Within RPBE ΔSCF on r2SCAN+rVV10 geometries, a surface Mo atom (bonded to 10 Mo, and to Cl and Ti of the adsorbate; 0.1 Å above the adsorbate-free surface's top heavy atom; one of 2 alike) beside the adsorbed product of the step TiCl2* → TiCl* + Cl* (earlier: TiCl4 dissociates at its bond to Cl, then the fragment gives Cl to the face) on clean Mo(110) (coverage 0.89 × 10¹⁴ cm⁻²) (remark: its lab check passed, but had no case like this; the product may have lower forms) is found to have a core-level Mo 3d5/2 binding energy (from the Fermi level, calibrated to one measured line) of 227.77 eV and a core-level Mo 3d5/2 binding-energy shift (relative to the substrate's own line) of -0.13 eV.